First-principles data

When WMoTe4 (space group Pm) is calculated with PBE+D3(BJ), the lattice parameter a is 6.291 angstrom, the lattice constant b is 3.489 angstrom, the cell length c is 13.40 angstrom, the crystal density is 8.924 g/cm³, the average nearest-neighbor distance is 2.740 angstrom and the β angle of the conventional unit cell is 90.29 degrees.